Simulation summary

Crystal, Symmetry, System, Method, Remark, Highest optical phonon frequency at Γ [1/cm]
hcp Cd, -, under 4 GPa pressure, PET-OMat-S (machine-learned potential), without LO-TO splitting, 146
alpha-LiAlO₂, R3̄m, -, GGA-PBEsol, without LO-TO splitting, 714
Zr₂NbCN₂, I4mm, -, PET-OMAD-S (machine-learned potential), without LO-TO splitting, 612
NaSbF6, Fm-3m, at 1.5 GPa, GGA-PBEsol, without LO-TO splitting, 647